First-principles data

MgBe$_2$S$_3$ [Cc, No. 9] by r2SCAN meta-GGA → nearest neighbours (Be–S) 2.10 Å, nearest neighbours (Mg–S) 2.40 Å